Calculated properties

CuZn(110) on tungsten disilicide (110) (molybdenum disilicide type) / r2SCAN+rVV10 / work of separation: 3.04 J/m² / work of adhesion (at most twice the metal's surface energy): 3.04 J/m² / contact angle: 28 degrees / spacing: 2.13 Å
cobalt aluminide (110) on magnesium fluoride (101) (rutile type) / r2SCAN+rVV10 (remark: this method failed a lab check: a work of adhesion's change between two substrates) / work of separation: 0.52 J/m² / work of adhesion (at most twice the metal's surface energy): 0.52 J/m² / contact angle: 144 degrees
copper(001) on boron arsenide (110) (zinc blende type) / r2SCAN+rVV10 (remark: this method failed its lab check) / work of separation: 2.13 J/m² / work of adhesion (at most twice the metal's surface energy): 2.13 J/m² / contact angle: 87 degrees
copper(001) on ditungsten carbide (111) (ζ-Fe2N type) / r2SCAN+rVV10 / work of separation: 3.35 J/m² / work of adhesion (at most twice the metal's surface energy): 3.35 J/m² / contact angle: 49 degrees / spacing: 1.56 Å
bismuth(0001) on Ta-terminated tantalum nitride (0001) (tungsten carbide structure) / r2SCAN+rVV10 / work of separation: 1.71 J/m² / work of adhesion (at most twice the metal's surface energy): 0.62 J/m² / contact angle: 0 degrees / spacing: 2.59 Å
P6/mmm TiB2(0001) on I-42d ZnSiAs2(110) / r2SCAN+rVV10 (remark: this method failed a lab check: work of separation) / work of separation: 3.41 J/m²
film of tantalum dioxide (100) on hexagonal niobium nitride (10-10) / r2SCAN+rVV10 / work of separation: 2.43 J/m² / shortest distance across: 2.04 Å / contact potential: -1.41 eV
film of protactinium nitride (110) on rhodium monotelluride (10-10) / r2SCAN+rVV10 / work of separation: 1.96 J/m² / shortest distance across: 2.28 Å / contact potential: -1.97 eV
molybdenum(110) on lead fluoride (111) (fluorite type) / r2SCAN+rVV10 (remark: this method failed a lab check: a work of adhesion's change between two substrates) / work of separation: 1.09 J/m² / work of adhesion (at most twice the metal's surface energy): 1.09 J/m² / contact angle: 133 degrees
film of boron arsenide (111)B on titanium dioxide (110) [P4<sub>2</sub>/mnm] / r2SCAN+rVV10 / work of separation: 1.14 J/m² / shortest distance across: 1.46 Å / interface dipole: 0.25 eV
I4/mmm Ba2SnO4(001) on Pn-3m SiC2N4(100) / r2SCAN+rVV10 / work of separation: 0.64 J/m² / shortest distance across: 1.58 Å / interface dipole: -2.60 eV
film of barium magnesium tungstate (111) on potassium sulfate (100) / r2SCAN+rVV10 / work of separation: 1.13 J/m² / shortest distance across: 2.46 Å / interface dipole: 0.24 eV
film of Ta<sub>2</sub>AlC(0001) on monoclinic HZO(001) [ferroelectric hafnia (100)] / r2SCAN+rVV10 (remark: this method failed a lab check: work of separation) / work of separation: 2.87 J/m²
film of BaMoO<sub>3</sub>(100) on KAs(001) / r2SCAN+rVV10 (remark: this method failed a lab check: work of separation) / work of separation: 1.27 J/m²
film of niobium(100) on HfSiS(001) / r2SCAN+rVV10 / work of separation: 2.11 J/m² / shortest distance across: 2.41 Å / contact potential: -1.13 eV
film of hafnium nitride (100) on bismuth oxyfluoride (001) / r2SCAN+rVV10 (remark: this method failed a lab check: work of separation) / work of separation: 1.51 J/m²